Computed values

Q: What does B2GP-PLYP-D3(BJ)//ωB97X-D3(BJ) give for H-atom loss on electron ionization of gaseous GeH₂Cl (products: GeHCl⁺ + H + 2 e⁻) (remark: not checked against measurements)?
A: The reaction threshold energy from thermochemistry at 0 K is 11.18 eV.

Task: estimate the PBE0-D3(BJ)//ωB97X-D3(BJ) result for the gas-phase electron-impact dissociative ionization GaCl₃(C₂H₄) + e⁻ → C₂H₄⁺ + GaCl₃ + 2e⁻ (remark: not checked against measurements).
Answer: reaction threshold energy from thermochemistry at 0 K 10.69 eV

Q: What does ωB97M-V//ωB97X-D3(BJ) give for the gas-phase dissociative ionization e⁻ + AlMe(OMe)2 → AlMe(OMe)⁺ + OCH3 + 2 e⁻ (remark: not checked against measurements)?
A: The reaction threshold energy from thermochemistry at 0 K is 11.20 eV.

Task: estimate the B2GP-PLYP-D3(BJ)//ωB97X-D3(BJ) result for the electron-impact fragmentation of VO(NH₂)₂ gas into the cation V(NH₂)₂⁺ and the atomic anion O⁻ (remark: not checked against measurements).
Answer: reaction threshold energy from thermochemistry at 0 K 12.50 eV

Task: estimate the CCSD(T)//ωB97X-D3(BJ) result for the reaction BH(OH)₂(g) + e⁻ → BH(OH)⁻(g) + OH(g) (remark: not checked against measurements).
Answer: reaction threshold energy from thermochemistry at 0 K 6.23 eV

Q: What does ωB97M-V//ωB97X-D3(BJ) give for the gas-phase dissociative ionization e⁻ + GeH2Ph → GeH2⁺ (as loosely held pieces) + Ph + 2 e⁻ (remark: not checked against measurements)?
A: The reaction threshold energy from thermochemistry at 0 K is 11.32 eV.

Task: estimate the B2GP-PLYP-D3(BJ)//ωB97X-D3(BJ) result for the process GaClBr(g) + e⁻ → GaCl(g) + Br⁺(g) + 2e⁻ (remark: not checked against measurements).
Answer: reaction threshold energy from thermochemistry at 0 K 13.18 eV

Task: estimate the r2SCAN-D4//ωB97X-D3(BJ) result for the dissociation of an isolated BiI₂ molecule into BiI and I⁻ upon capture of a free electron (remark: not checked against measurements).
Answer: reaction threshold energy from thermochemistry at 0 K -1.25 eV

Task: estimate the B2GP-PLYP-D3(BJ)//ωB97X-D3(BJ) result for the gas-phase dissociative ionization e⁻ + SI → S⁺ + I + 2 e⁻ (remark: not checked against measurements).
Answer: reaction threshold energy from thermochemistry at 0 K 12.36 eV

Q: What does CCSD(T)//ωB97X-D3(BJ) give for the electron-impact fragmentation of AlCl₃ gas into the cation AlCl₂⁺ and the atomic anion Cl⁻ (remark: not checked against measurements)?
A: The reaction threshold energy from thermochemistry at 0 K is 9.27 eV.

Q: What does CCSD(T)//ωB97X-D3(BJ) give for the reaction IrCl(CO)₃(g) + e⁻ → IrCl(CO)₂⁺(g) + CO(g) + 2e⁻ (remark: not checked against measurements)?
A: The reaction threshold energy from thermochemistry at 0 K is 10.93 eV.

Q: What does r2SCAN-D4//ωB97X-D3(BJ) give for the electron-impact fragmentation of TaF₅(NH₃) gas into the cation TaF₄(NH₃)⁺ and the atomic anion F⁻ (remark: not checked against measurements)?
A: The reaction threshold energy from thermochemistry at 0 K is 9.46 eV.